Simulation summary

compound & system & theory & total energy per atom referenced to the wurtzite (B4) structure [meV per atom] \\
\hline
rock-salt ZnS & started as rocksalt & CHGNet 0.3.0 (machine-learned potential) & 296.9 \\